Computed values

| Formula | Method | Remark | Result |
|---|---|---|---|
| single Co adatom on 1 ML pseudomorphic Ag/Mo(110) | RPBE | not checked against measurements; the clean slab's structure differs between functionals; the added element's arrangement is assumed | hopping diffusion barrier in the easiest direction 0.235 eV; barrier for exchange with a surface atom 0.485 eV |
| single Co adatom on 1 ML pseudomorphic Ir/Ru(0001) | RPBE | not checked against measurements; the added element's arrangement is assumed | hopping diffusion barrier in the easiest direction 0.225 eV |
| N_1 on Cu(100) | r2SCAN+rVV10 in VASP | this method missed its lab check on barriers | hopping diffusion barrier in the easiest direction 1.732 eV |
| isolated Mo atom adsorbed on W(110) covered by two pseudomorphic Ta overlayers | RPBE | not checked against measurements; the added element's arrangement is assumed | hopping diffusion barrier in the easiest direction 0.495 eV |
| Si_1 on Ir(111) | RPBE | the same calculation in r2SCAN+rVV10 missed its lab check on barriers | hopping diffusion barrier in the easiest direction 0.306 eV |